Relaxed structures from a DFT study of antisite disorder in CoSi2 (Fm-3m); long-range order parameter 0.74, where 1 is ordered and 0 random, begun with parallel moments

They can include metastable forms, forms that only their symmetry keeps from distorting, and reference structures, such as a clean host or a free molecule. Many lattices were held, and may come from another functional. Learned potentials proposed many of the starting structures, and made any amorphous part.

A periodic cell (69 Co and 138 Si atoms, net moment 4.9 μB), relaxed in PBEsol with the lattice free:
207
Lattice="5.3794 -7.9829 8.0935 -10.8722 -8.0015 -2.6406 8.1403 -7.9143 -10.77" pbc="T T T"
Si -1.491 -14.575 -12.073
Co 5.587 -10.483 -10.819
Co -0.196 -15.989 -10.707
Si 2.618 -13.363 -10.72
Co -2.814 -13.283 -10.731
Si 4.219 -11.814 -9.794
Si 4.193 -9.178 -9.525
Si 1.029 -17.32 -9.369
Si 4.14 -14.68 -9.425
Si -4.16 -14.57 -9.396
Si -1.534 -14.576 -9.357
Si 0.935 -12.032 -9.418
Co -1.477 -11.924 -9.384
Si 6.807 -9.187 -9.418
Si -1.509 -17.269 -9.301
Si 1.039 -14.698 -9.347
Si 2.688 -10.751 -8.201
Si 2.627 -16.044 -8.063
Si 5.474 -13.133 -8.142
Co 5.389 -7.962 -8.061
Co -0.078 -18.613 -7.963
Co -2.83 -15.933 -7.983
Co -0.096 -13.372 -7.958
Co -5.487 -13.261 -8.017
Co 8.103 -10.572 -8.04
Co -2.762 -10.57 -7.95
Si -4.079 -14.511 -6.769
Si 9.49 -11.919 -6.775
Si -1.45 -17.267 -6.663
Si 4.062 -14.625 -6.662
Si 6.925 -14.572 -6.672
Si -1.437 -11.951 -6.708
Si -4.141 -11.929 -6.698
Si -6.808 -11.825 -6.654
Co -1.318 -9.302 -6.733
Si 4.103 -9.24 -6.705
Si 6.745 -9.247 -6.737
Si 4.057 -6.621 -6.749
Si 1.315 -19.938 -6.6
Si 3.98 -19.9 -6.607
Si -1.455 -14.651 -6.649
Si 1.18 -14.636 -6.588
Si 1.208 -12.053 -6.631
Si 4.03 -11.959 -6.584
Si 6.884 -11.826 -6.631
Si -4.023 -9.37 -6.56
Si 1.205 -9.239 -6.64
Si 1.179 -17.371 -6.531
Si 4.087 -17.307 -6.54
Co 5.447 -15.834 -5.36
Co 2.67 -13.332 -5.393
Co 8.191 -13.209 -5.374
Co -0.013 -10.663 -5.353
Co -2.573 -8.019 -5.372
Co 2.684 -8.007 -5.41
Co 2.659 -18.562 -5.281
Co -0.095 -15.971 -5.278
Co -2.797 -13.305 -5.311
Co -5.424 -10.591 -5.263
Co 5.382 -10.647 -5.337
Si 3.932 -6.509 -4.193
Si 6.737 -19.847 -4.095
Si 3.945 -14.682 -4.05
Si 6.929 -14.614 -4.1
Si 9.537 -14.569 -4.061
Si -1.34 -14.534 -4.05
Si 3.951 -11.952 -4.057
Si 6.885 -11.905 -4.077
Si -6.944 -9.381 -4.116
Si 3.922 -9.367 -4.092
Si 6.799 -9.327 -4.098
Si -1.32 -17.371 -4.011
Si 4.037 -17.235 -3.976
Si 6.725 -17.199 -4.031
Si 9.607 -17.205 -4.012
Si 1.305 -14.635 -4.006
Si 12.178 -14.556 -4.029
Si -4.113 -14.517 -3.967
Si -6.794 -11.958 -4.029
Si 1.294 -11.975 -4.014
Si -4.123 -11.908 -4.003
Si -1.397 -11.942 -4
Si 9.494 -11.91 -3.975
Si -9.565 -9.292 -3.994
Si -1.301 -9.31 -4.006
Si 1.338 -9.314 -3.988
Si -3.972 -9.201 -4.044
Si -1.371 -6.636 -4.005
Si 1.33 -6.626 -4.037
Co 1.383 -3.973 -4.043
Si 1.274 -19.909 -3.936
Si 3.964 -19.935 -3.896
Si 1.321 -17.264 -3.939
Co -4.22 -6.703 -3.834
Co 5.438 -18.546 -2.747
Co 8.146 -15.947 -2.717
Co 13.496 -15.877 -2.699
Co -5.481 -13.315 -2.652
Co -0.035 -13.296 -2.65
Si 5.449 -13.308 -2.689
Co 10.816 -13.239 -2.668
Co -8.222 -10.675 -2.697
Co -2.729 -10.604 -2.68
Co 0.036 -7.958 -2.691
Si 5.305 -7.921 -2.741
Co 2.718 -5.289 -2.73
Co -2.55 -5.231 -2.733
Co -0.058 -18.567 -2.579
Co 2.694 -15.916 -2.615
Co 2.711 -10.687 -2.646
Co 8.069 -10.576 -2.641
Si -5.492 -7.988 -2.564
Si -2.693 -15.98 -2.52
Si -3.82 -6.5 -1.484
Si 6.704 -17.188 -1.446
Si 1.321 -14.612 -1.412
Si 9.501 -14.575 -1.364
Si -6.983 -12.08 -1.421
Si -4.044 -12.005 -1.431
Si 1.234 -11.885 -1.385
Si -1.304 -9.263 -1.379
Si -1.263 -6.593 -1.39
Si 1.361 -6.636 -1.373
Si 1.34 -3.994 -1.384
Si -1.334 -3.949 -1.399
Si 1.41 -17.363 -1.34
Si 4.055 -17.394 -1.273
Si 6.891 -14.686 -1.261
Si 12.133 -14.583 -1.337
Si -1.407 -11.897 -1.28
Si 4.014 -11.93 -1.251
Si 9.491 -11.938 -1.316
Si -9.643 -9.395 -1.336
Si -7.081 -9.355 -1.327
Si -3.901 -9.301 -1.321
Si 1.324 -9.273 -1.289
Si 3.94 -9.332 -1.262
Si 6.724 -9.326 -1.334
Si 3.919 -6.531 -1.264
Co -4.272 -4.157 -1.276
Co 1.326 -19.918 -1.23
Si 3.997 -14.689 -1.229
Si -4.234 -14.57 -1.188
Si -1.363 -14.443 -1.23
Si 6.854 -11.899 -1.236
Si -7.099 -6.726 -1.249
Si -1.308 -17.409 -1.054
Co 5.435 -15.936 -0.033
Co -2.824 -13.278 0.013
Co 8.122 -13.285 -0.008
Co -0.023 -10.619 -0.032
Co 5.401 -10.607 -0.024
Co -2.684 -7.937 -0.032
Co 2.706 -7.937 0.005
Co 0.048 -5.324 -0.011
Si -5.475 -10.642 0.059
Si 0.071 -15.832 0.222
Si 2.543 -13.262 0.245
Si -1.238 -6.711 1.228
Si -1.14 -3.855 1.197
Co -1.319 -17.158 1.337
Si 9.472 -11.96 1.336
Si -3.866 -9.326 1.341
Si -4.19 -14.658 1.439
Si 6.795 -14.593 1.356
Si 6.802 -11.975 1.398
Co -1.437 -11.901 1.37
Si 4.173 -11.882 1.432
Si -1.288 -9.349 1.365
Co 1.351 -9.274 1.375
Si 3.989 -9.27 1.382
Si 4.067 -6.667 1.383
Si 1.375 -6.643 1.403
Co 1.357 -3.998 1.373
Si 4.193 -14.741 1.471
Si -1.609 -14.597 1.461
Si -6.884 -12.065 1.53
Si 6.641 -9.376 1.456
Si -3.979 -12.061 1.558
Si 1.037 -11.706 1.655
Si 1.356 -14.543 1.946
Co -0.261 -13.278 2.673
Co 5.424 -13.291 2.685
Co 2.765 -10.637 2.676
Co 8.076 -10.627 2.688
Co -0.063 -7.95 2.7
Co 5.407 -7.978 2.706
Co 2.754 -5.299 2.709
Co -2.834 -15.934 2.808
Co -5.47 -13.29 2.778
Co -2.761 -10.577 2.801
Si 1.459 -9.203 3.853
Co 1.33 -12.092 4.007
Si -1.492 -12.001 4.02
Si 4.069 -11.938 4.019
Si 4.107 -9.309 4.049
Si -1.413 -9.235 4.018
Co 1.381 -6.631 4
Si -4.158 -14.638 4.14
Si -1.443 -14.575 4.056
Si 6.834 -9.304 4.072
Si 4.046 -6.65 4.053
Si 0.197 -10.733 5.299
Co 2.702 -7.98 5.34
Co 5.442 -10.64 5.351
Co -2.769 -13.298 5.476
Si 4.098 -9.271 6.65

A periodic cell (69 Co and 138 Si atoms, net moment 2.8 μB), relaxed in PBEsol with the lattice free:
207
Lattice="5.3752 -7.9758 8.0878 -10.8634 -7.9945 -2.639 8.1328 -7.9067 -10.761" pbc="T T T"
Si -1.491 -14.56 -12.062
Co 5.581 -10.475 -10.809
Co -0.196 -15.976 -10.701
Si 2.614 -13.351 -10.714
Co -2.809 -13.275 -10.727
Si 4.214 -11.805 -9.784
Si 4.189 -9.171 -9.515
Si 1.028 -17.306 -9.36
Si 4.134 -14.665 -9.416
Si -4.158 -14.556 -9.389
Si 0.932 -12.022 -9.41
Co -1.474 -11.911 -9.378
Si 6.8 -9.179 -9.409
Si -1.507 -17.253 -9.292
Si 1.038 -14.684 -9.34
Si -1.532 -14.561 -9.349
Si 2.685 -10.742 -8.194
Si 2.624 -16.027 -8.055
Si 5.467 -13.123 -8.134
Co 5.385 -7.954 -8.054
Co -0.078 -18.596 -7.956
Co -2.829 -15.918 -7.979
Co -0.095 -13.362 -7.951
Co -5.485 -13.25 -8.011
Co 8.098 -10.563 -8.031
Co -2.761 -10.56 -7.941
Si -4.075 -14.497 -6.763
Si 9.484 -11.91 -6.772
Si -1.449 -17.25 -6.659
Si 4.058 -14.611 -6.655
Si 6.921 -14.56 -6.666
Si -4.139 -11.921 -6.694
Si -1.435 -11.938 -6.704
Si -6.804 -11.815 -6.651
Co -1.316 -9.296 -6.73
Si 4.099 -9.231 -6.7
Si 6.741 -9.238 -6.733
Si 4.055 -6.614 -6.744
Si 1.314 -19.919 -6.594
Si 3.976 -19.882 -6.601
Si -1.454 -14.638 -6.644
Si 1.177 -14.62 -6.585
Si 1.204 -12.043 -6.625
Si 4.026 -11.947 -6.58
Si 6.877 -11.816 -6.626
Si -4.018 -9.362 -6.554
Si 1.201 -9.23 -6.635
Si 1.178 -17.355 -6.525
Si 4.086 -17.294 -6.535
Co 5.445 -15.819 -5.355
Co 2.666 -13.32 -5.388
Co 8.185 -13.196 -5.368
Co -2.572 -8.01 -5.368
Co 2.68 -8.001 -5.408
Co 2.658 -18.545 -5.275
Co -0.096 -15.956 -5.272
Co -2.794 -13.295 -5.307
Co -0.014 -10.656 -5.347
Co -5.42 -10.583 -5.26
Co 5.378 -10.639 -5.331
Si 3.927 -6.501 -4.191
Si 6.731 -19.827 -4.093
Si 6.923 -14.601 -4.096
Si 9.53 -14.555 -4.056
Si 3.946 -11.94 -4.051
Si 6.882 -11.895 -4.075
Si -6.939 -9.374 -4.112
Si 3.917 -9.36 -4.09
Si 6.792 -9.318 -4.094
Si -1.319 -17.356 -4.005
Si 4.033 -17.22 -3.97
Si 6.718 -17.187 -4.025
Si 9.598 -17.19 -4.008
Si 3.942 -14.669 -4.046
Si 1.303 -14.622 -4.001
Si -4.11 -14.507 -3.965
Si -1.341 -14.52 -4.045
Si 12.168 -14.542 -4.024
Si 1.292 -11.963 -4.01
Si -6.789 -11.948 -4.026
Si -4.118 -11.898 -4.001
Si -1.397 -11.933 -3.997
Si 9.486 -11.9 -3.97
Si -9.557 -9.285 -3.992
Si -1.299 -9.302 -4.006
Si 1.335 -9.303 -3.983
Si -3.97 -9.195 -4.042
Si -1.37 -6.63 -4.003
Si 1.327 -6.618 -4.034
Co 1.382 -3.968 -4.038
Si 1.271 -19.892 -3.93
Si 3.962 -19.917 -3.891
Si 1.321 -17.248 -3.935
Co -4.217 -6.697 -3.834
Co 5.434 -18.528 -2.746
Co 8.14 -15.933 -2.713
Co 13.484 -15.864 -2.695
Co -5.478 -13.307 -2.65
Si 5.443 -13.294 -2.684
Co 10.807 -13.228 -2.664
Co -8.216 -10.667 -2.694
Co -2.728 -10.595 -2.678
Co 0.034 -7.952 -2.689
Si 5.3 -7.913 -2.74
Co 2.717 -5.286 -2.727
Co -2.55 -5.224 -2.735
Co -0.059 -18.55 -2.577
Co 2.693 -15.904 -2.61
Co -0.036 -13.283 -2.646
Co 2.709 -10.678 -2.644
Co 8.062 -10.566 -2.638
Si -5.489 -7.98 -2.565
Si -2.689 -15.966 -2.517
Si -3.82 -6.495 -1.485
Si 6.696 -17.174 -1.444
Si 1.321 -14.598 -1.409
Si 9.492 -14.561 -1.361
Si -6.978 -12.071 -1.42
Si -4.041 -11.994 -1.431
Si 1.232 -11.873 -1.383
Si -1.305 -9.254 -1.378
Si -1.261 -6.588 -1.387
Si 1.358 -6.63 -1.372
Si 1.338 -3.991 -1.386
Si -1.335 -3.944 -1.396
Si 4.05 -17.381 -1.268
Si 1.409 -17.348 -1.339
Si 6.885 -14.672 -1.258
Si 12.124 -14.567 -1.333
Si -1.406 -11.885 -1.277
Si 4.013 -11.917 -1.25
Si 9.484 -11.928 -1.314
Si -9.634 -9.388 -1.335
Si -7.073 -9.347 -1.328
Si -3.901 -9.293 -1.322
Si 1.321 -9.264 -1.287
Si 3.936 -9.323 -1.26
Si 6.72 -9.314 -1.332
Si -7.094 -6.721 -1.25
Si 3.912 -6.528 -1.262
Co -4.267 -4.152 -1.277
Co 1.33 -19.9 -1.228
Si 3.992 -14.676 -1.228
Si -4.229 -14.557 -1.184
Si -1.361 -14.431 -1.227
Si 6.847 -11.888 -1.233
Si -1.308 -17.394 -1.051
Co 5.432 -15.921 -0.035
Co -2.823 -13.265 0.012
Co 8.115 -13.272 -0.006
Co -0.022 -10.609 -0.032
Co 5.397 -10.595 -0.023
Co -2.685 -7.929 -0.032
Co 2.7 -7.93 0.007
Co 0.048 -5.319 -0.01
Si -5.471 -10.633 0.058
Si 0.074 -15.814 0.223
Si 2.54 -13.251 0.247
Si -1.239 -6.705 1.225
Si -1.139 -3.852 1.196
Co -1.318 -17.143 1.337
Si 9.467 -11.95 1.337
Si -3.864 -9.317 1.339
Si -4.188 -14.646 1.438
Si 6.788 -14.579 1.356
Si 6.796 -11.964 1.399
Co -1.438 -11.89 1.367
Si 4.171 -11.868 1.433
Si -1.285 -9.34 1.365
Co 1.347 -9.267 1.376
Si 3.985 -9.26 1.381
Si 4.062 -6.662 1.382
Si 1.373 -6.633 1.405
Co 1.353 -3.998 1.372
Si 4.191 -14.73 1.471
Si -1.611 -14.585 1.459
Si -6.879 -12.053 1.53
Si 6.636 -9.366 1.456
Si -3.976 -12.051 1.557
Si 1.037 -11.692 1.655
Si 1.359 -14.53 1.946
Co -0.258 -13.266 2.669
Co 5.418 -13.278 2.685
Co 2.763 -10.63 2.678
Co 8.071 -10.616 2.686
Co 5.401 -7.97 2.706
Co -0.068 -7.942 2.696
Co 2.755 -5.294 2.705
Co -2.832 -15.919 2.805
Co -5.465 -13.279 2.775
Co -2.759 -10.565 2.801
Si 1.459 -9.193 3.848
Co 1.328 -12.085 4.001
Si -1.489 -11.991 4.017
Si 4.064 -11.925 4.012
Si 4.102 -9.303 4.047
Si -1.411 -9.225 4.016
Co 1.377 -6.624 3.997
Si 4.042 -6.642 4.05
Si -4.152 -14.625 4.136
Si -1.44 -14.562 4.051
Si 6.825 -9.297 4.069
Si 0.197 -10.721 5.294
Co 5.434 -10.631 5.35
Co 2.697 -7.973 5.337
Co -2.766 -13.286 5.47
Si 4.093 -9.263 6.644

A periodic cell (69 Co and 138 Si atoms, net moment 0.1 μB), relaxed in PBEsol with the lattice free, with forces of up to 0.10 eV/Å left:
207
Lattice="8.0342 8.0854 -5.4774 -10.6321 8.0442 -2.6789 -0.0523 8.0085 13.4991" pbc="T T T"
Si -3.907 14.722 -6.858
Si -1.356 14.83 -6.765
Co 0.085 10.693 -5.406
Co -2.565 13.395 -5.442
Si 6.47 9.294 -4.252
Si 4.194 12.144 -4.304
Si 1.366 12.171 -4.318
Si 4.033 6.767 -4.166
Si -3.836 11.933 -4.2
Si -6.633 12.036 -4.166
Si -3.921 14.66 -4.224
Si 1.36 14.726 -4.192
Si -3.962 9.34 -4.077
Si 1.39 9.29 -4.12
Si -1.278 9.373 -4.112
Co 4.017 9.455 -4.054
Si -1.254 12.008 -4.097
Si -1.214 14.689 -4.14
Si -1.282 17.278 -4.009
Co 2.73 5.393 -2.791
Co 0.053 8.057 -2.778
Co -7.91 10.739 -2.796
Si 2.767 10.792 -2.835
Co 0.072 13.405 -2.75
Co 5.407 7.944 -2.745
Co -5.317 8.005 -2.733
Co -2.597 10.698 -2.739
Si -5.119 13.432 -2.594
Si -2.921 15.944 -2.432
Si 4.302 12.299 -1.74
Si 6.828 9.208 -1.617
Si -1.314 4.026 -1.478
Si 1.363 4.061 -1.501
Si 4.008 6.632 -1.462
Si -1.312 6.74 -1.484
Si 3.909 9.124 -1.505
Si -9.161 9.325 -1.519
Si -1.301 12.035 -1.451
Si -4.033 4.048 -1.425
Si -3.903 6.727 -1.421
Si 1.417 6.848 -1.438
Si -6.604 9.342 -1.399
Si -3.955 9.329 -1.435
Si -1.106 9.422 -1.385
Co 1.583 9.538 -1.383
Si -3.924 11.844 -1.352
Si 1.258 11.94 -1.402
Si -1.247 14.663 -1.379
Si 1.295 14.776 -1.403
Si -6.538 6.689 -1.32
Si -6.724 11.893 -1.275
Si -1.332 17.437 -1.277
Si -4.492 17.522 -1.075
Si -4.696 15.178 -0.565
Si 5.666 10.835 -0.405
Co 0.056 5.437 -0.217
Si 2.835 13.369 -0.16
Co -2.6 2.71 -0.083
Co -2.562 8.133 -0.093
Co -2.773 18.727 -0.086
Co -0.009 0.025 -0.004
Co -5.229 5.425 0.018
Co -7.98 8.03 -0.004
Co -5.303 10.716 0.008
Si -2.905 13.56 0.002
Co -0.018 16.007 0.001
Co 2.8 7.857 0.085
Co -0.057 10.908 0.082
Co 3.988 9.984 0.617
Si 1.356 4.087 1.045
Co -6.57 15.091 0.954
Si -1.276 4.166 1.059
Si 1.384 9.451 1.066
Si -3.82 6.735 1.153
Si -1.163 6.851 1.182
Si -3.849 9.457 1.212
Si 1.289 6.628 1.281
Si -1.275 9.413 1.341
Si -6.719 9.479 1.255
Si 6.806 12.197 1.268
Si 1.354 14.778 1.347
Si 4.106 14.837 1.334
Si -1.349 17.507 1.348
Si 3.785 6.373 1.398
Si -1.447 12.013 1.377
Si -6.701 12.093 1.406
Si 1.387 12.052 1.412
Si -1.385 14.891 1.416
Si 1.323 17.426 1.353
Co -1.354 20.069 1.358
Si -9.234 12.04 1.529
Si -4.13 12.029 1.519
Si 4.068 12.023 1.499
Si -3.949 17.549 1.451
Si -4.433 15.003 1.759
Si 3.447 8.616 2.182
Si 0.041 2.671 2.519
Co -2.453 5.505 2.465
Co 0.167 8.133 2.62
Co 5.4 13.428 2.591
Co 2.663 16.023 2.644
Co 2.497 5.135 2.654
Si -5.282 8.081 2.689
Co -2.682 10.718 2.741
Co 2.724 10.703 2.723
Co -2.736 16.106 2.717
Co 0.038 18.727 2.678
Co -5.273 18.806 2.734
Co -2.674 21.513 2.661
Co -8.05 10.565 2.771
Co -5.406 13.347 2.82
Si -0.066 13.401 2.846
Si -1.121 4.356 3.844
Si -3.696 6.735 3.908
Si -1.138 6.834 3.963
Si 1.56 6.775 3.988
Si -1.222 9.377 4.006
Si 6.704 12.096 4.036
Si 4.019 14.739 4.007
Si 1.353 17.393 3.994
Co -1.27 20.167 3.998
Co 1.418 9.337 4.13
Si -6.719 12.013 4.099
Si -4.072 12.057 4.138
Si 4.084 12.124 4.066
Si 6.599 14.697 4.067
Si -3.998 17.45 4.146
Si -1.329 17.518 4.054
Si -3.888 20.136 4.051
Si -6.752 9.385 4.224
Si -3.909 9.475 4.196
Si 1.463 11.867 4.169
Si -9.35 11.98 4.152
Si -1.485 11.984 4.235
Co -6.668 14.692 4.219
Si -4.087 14.736 4.19
Si 1.397 14.83 4.152
Si -1.511 14.869 4.214
Si -6.579 17.452 4.157
Si 3.949 9.405 4.341
Co 2.666 13.399 5.35
Co 5.328 16.102 5.31
Co 2.75 18.69 5.296
Si 0.002 21.414 5.324
Co 0.099 5.438 5.371
Co -2.624 8.011 5.378
Co -0.016 10.715 5.426
Co -0.02 16.108 5.373
Co -2.646 18.776 5.416
Co -5.376 10.659 5.462
Co -8.039 13.267 5.458
Co -2.732 13.403 5.467
Co -5.333 16.112 5.473
Co 2.701 8.03 5.572
Co 1.317 20.146 6.603
Si 1.519 6.547 6.694
Si -1.343 6.64 6.661
Si -1.407 9.434 6.672
Si 1.417 9.471 6.71
Co -6.687 14.708 6.723
Si 1.314 14.748 6.736
Si 4.002 14.739 6.684
Si 6.613 14.77 6.68
Si -3.971 17.425 6.739
Si 4.019 17.398 6.729
Si 1.34 17.491 6.668
Si -4.014 20.082 6.697
Si -4.037 9.34 6.818
Si -6.739 12.01 6.811
Si -4.028 12.025 6.787
Si -1.365 12.056 6.79
Si 1.348 12.107 6.759
Si 3.989 12.066 6.751
Si -4.102 14.718 6.831
Si -1.339 14.74 6.773
Si -6.731 17.374 6.794
Si -1.355 17.377 6.763
Si -1.291 19.985 6.751
Si -9.196 14.575 6.87
Co 5.335 13.409 8.027
Co 2.657 16.07 7.996
Si 0.07 8.019 8.143
Co -2.669 10.655 8.098
Co 2.677 10.737 8.096
Co -5.396 13.306 8.134
Co -0.009 13.383 8.069
Co -8.042 16.045 8.126
Co -2.693 16.049 8.088
Co -5.33 18.735 8.077
Si -6.626 14.788 9.293
Co -4.029 9.319 9.443
Co 1.292 9.354 9.381
Si -4.012 11.988 9.411
Si 1.311 12.014 9.404
Si -1.352 12.079 9.404
Si 4.022 12.073 9.377
Si -3.999 14.697 9.413
Si -1.337 14.729 9.421
Si 1.327 14.706 9.374
Si -9.432 14.751 9.443
Si -6.648 17.379 9.411
Si -1.41 9.404 9.508
Si -6.646 11.903 9.492
Co -0.04 10.704 10.742
Co -2.712 13.367 10.73
Si 1.282 9.368 12.041
Si -1.341 9.364 12.103

A periodic cell (69 Co and 138 Si atoms, net moment 5.6 μB), relaxed in PBEsol with the lattice free:
207
Lattice="10.6624 -2.6727 8.0404 2.7369 13.4444 -0.0684 -5.3799 2.6021 13.4425" pbc="T T T"
Co 1.512 6.83 1.186
Si 1.405 1.321 1.281
Si 1.394 4.128 1.291
Co 3.926 12.022 1.405
Co 0.05 2.706 2.632
Co 5.35 8.122 2.618
Si 2.612 10.72 2.624
Co 2.726 0.161 2.705
Co 2.715 5.313 2.725
Si 1.317 6.614 3.946
Si 6.636 6.661 3.935
Si 4.117 12.262 3.871
Co 1.321 1.354 4.031
Si 4.038 1.407 4.039
Si 1.351 3.984 4.028
Si 4.028 4.026 4.034
Si 4.022 6.695 4.021
Si 1.316 9.186 4.042
Si 4.01 9.302 4.047
Si 6.653 12.23 3.976
Si -1.156 1.478 4.126
Si 1.331 12.1 4.138
Si 6.655 9.249 4.191
Co 8.119 7.835 5.242
Co 5.299 10.802 5.166
Co 2.688 13.389 5.309
Co 5.366 -0.049 5.37
Co 2.661 2.651 5.363
Co 0.008 5.314 5.368
Co 5.342 5.39 5.382
Co 2.651 8.005 5.351
Si 0.031 10.626 5.505
Si 6.599 12.048 6.525
Si 6.59 1.441 6.576
Si 6.583 3.975 6.601
Si 9.415 6.658 6.648
Si 6.556 6.92 6.637
Si 9.202 9.199 6.647
Si 4.109 9.423 6.604
Co 6.756 9.418 6.609
Si 6.5 -1.408 6.714
Si 1.309 1.305 6.682
Si 3.973 1.315 6.711
Si -1.328 3.999 6.704
Si 1.335 3.993 6.716
Si 3.964 4.005 6.673
Si 9.295 3.973 6.691
Si -1.34 6.631 6.678
Si 1.337 6.606 6.672
Si 3.95 6.673 6.697
Si 4.022 12.048 6.655
Si -1.356 1.349 6.75
Si 1.473 12.181 6.771
Si 1.466 9.196 6.895
Si 8.021 0.022 7.94
Co 2.667 -0.075 8.02
Co 10.584 2.634 7.988
Co 5.346 2.675 8.032
Co -0.025 7.957 8.039
Co 10.715 8.015 7.968
Co 5.229 8.106 7.984
Co 2.702 10.725 7.987
Co 0.072 13.422 7.995
Co -0.004 2.659 8.064
Co 2.678 5.32 8.101
Si 7.881 5.445 8.094
Si 7.82 10.594 8.104
Si 12.202 9.446 9.068
Si 9.539 -1.254 9.294
Si 1.311 1.258 9.348
Si -1.434 3.926 9.296
Si 3.92 3.889 9.343
Si -1.417 6.719 9.324
Si 1.414 6.786 9.314
Si 4.057 6.765 9.281
Si 9.428 9.284 9.347
Si -1.32 12.079 9.313
Si 1.381 12.054 9.342
Si 4.037 12.054 9.337
Si 6.512 -1.288 9.354
Si -1.304 1.283 9.404
Si 3.958 1.304 9.367
Si 1.378 3.891 9.393
Si 6.623 3.965 9.424
Si 9.485 3.95 9.447
Si 11.814 6.551 9.388
Si -1.236 9.375 9.375
Co 1.394 9.353 9.367
Si 3.915 9.381 9.389
Si 6.572 1.384 9.457
Si 9.421 1.403 9.465
Co 6.577 6.59 9.522
Si 9.297 6.749 9.473
Si 6.503 9.059 9.527
Si 6.584 12.132 9.452
Co 0.082 10.727 10.649
Si 10.815 10.845 10.59
Co 5.317 -0.03 10.732
Co 2.655 2.568 10.713
Co -2.64 2.675 10.72
Co 7.977 2.666 10.698
Co 2.684 7.977 10.749
Co -2.627 8.054 10.749
Co 5.341 10.688 10.703
Co 2.749 13.389 10.674
Si 0.026 5.321 10.758
Si 5.265 5.318 10.815
Co 10.581 5.353 10.786
Co 8.153 8.156 10.801
Si -1.116 12.186 11.873
Si -1.367 1.289 12.031
Si -3.945 3.988 12.047
Si 6.754 6.815 12.016
Si -1.201 9.377 11.98
Si 1.367 9.369 12.029
Si 1.471 12.048 12.005
Co 4.038 12.052 12.018
Si 6.657 12.071 12.038
Co -1.233 14.766 12.045
Si 1.28 1.339 12.066
Si 3.983 1.276 12.104
Si 6.64 1.336 12.1
Si 9.334 1.36 12.066
Co 1.212 4.001 12.084
Si 9.321 3.953 12.101
Si 9.259 6.602 12.06
Si 4.032 9.385 12.053
Si 6.692 9.432 12.11
Si 9.348 9.446 12.102
Si 9.33 12.187 12.105
Si -1.321 3.899 12.165
Si 3.718 3.868 12.208
Si 6.689 3.9 12.165
Si 1.383 6.709 12.177
Si -1.41 6.773 12.181
Si 3.919 6.764 12.199
Co 0.124 13.371 13.303
Co 8.015 0 13.388
Co 5.275 2.654 13.424
Co -2.649 5.338 13.407
Co 7.961 5.328 13.375
Co 5.374 8.037 13.385
Co -0.005 8.057 13.42
Co 2.701 10.695 13.373
Si -2.603 10.782 13.39
Co 8.092 10.784 13.361
Co 5.361 13.423 13.372
Co -0.104 2.543 13.488
Co 2.653 5.385 13.474
Si 4.136 11.956 14.547
Si 1.316 11.946 14.632
Si 1.061 14.895 14.601
Si 6.654 1.33 14.745
Si 1.378 1.403 14.685
Co 1.282 4.006 14.683
Si 4.022 6.693 14.744
Si 6.646 6.683 14.7
Si 4.004 9.32 14.704
Si 1.372 9.358 14.737
Si 6.707 9.385 14.743
Si 6.749 12.098 14.677
Si 9.419 12.149 14.729
Si -1.145 12.211 14.694
Si 3.975 1.322 14.825
Si -1.298 4.031 14.771
Si 3.997 4.046 14.769
Si 6.637 3.997 14.752
Si 9.221 6.514 14.83
Si -1.32 6.662 14.779
Si 1.308 6.678 14.793
Si 9.286 9.526 14.806
Si -1.381 9.234 14.865
Co 2.604 2.75 16.018
Co 8.093 8.03 16.001
Co 5.362 10.745 15.978
Co 5.331 -0.011 16.085
Co 7.986 2.67 16.073
Co -0.009 5.333 16.109
Co 5.35 5.363 16.091
Co 2.688 8.008 16.104
Si 2.661 13.381 16.082
Si 6.853 6.638 17.241
Si 6.847 11.968 17.226
Si 4.138 9.299 17.29
Si 3.938 11.794 17.345
Si 6.616 1.331 17.391
Si 1.429 1.496 17.395
Si 3.997 3.929 17.373
Si 1.281 4.028 17.405
Si 6.672 4.022 17.421
Si 3.919 6.563 17.361
Si 1.293 6.694 17.428
Si 9.449 12.116 17.378
Co 3.794 1.173 17.517
Co 6.643 9.299 17.472
Co 5.364 2.688 18.711
Co 8.131 10.798 18.702
Si 5.285 13.252 18.676
Co 2.626 5.318 18.765
Si 5.506 7.87 18.753
Si 4.119 1.303 19.884
Si 6.77 9.514 19.933
Si 4.053 4.025 19.966
Si 6.661 3.934 20.079
Si 6.781 11.99 20.059
Si 6.696 6.44 20.305
Co 5.259 0.052 21.323
